DFT results

| compound | space group | functional | ρ [g/cm3] | E_coh [eV per atom] | DOS at EF [per eV per atom] |
|---|---|---|---|---|---|
| Ti2OS | P63/mmc, No. 194 | GGA-PBE | 4.90 | 6.03 | 0.24 |